Computed values

compound; case; theory; remark; result
H-covered Si(001)-2×1; "band of the twist of BH2 bonded to Ge and Si (mixed with the Ge-B stretch of BH2 bonded to Ge and Si; the lower in wavenumber of 2 such; one mode per cell) at the reacting site after the step BH3(g) + H* → BH2* + H2(g) (at a surface Ge atom next to Si), 2.4 nm² cell"; r2SCAN+rVV10; the product may have lower forms; harmonic wavenumber 588 cm-1
α-cristobalite SiO2(101) with 4.9 single silanols per nm²; "band of the antisymmetric Si-Cl stretch of Cl bonded to Si (mixed with the skeletal bend at Si bonded to C, two Cl and O; one mode per cell) at the reacting site after the step O-H* + Si(nPr)Cl3 → O-Si(nPr)Cl2* + HCl, 1.6 nm² cell"; r2SCAN+rVV10; "such values missed their lab check in r2SCAN+rVV10; the product may have lower forms"; "harmonic wavenumber 580 cm-1; harmonic wavenumber with D in place of H 573 cm-1"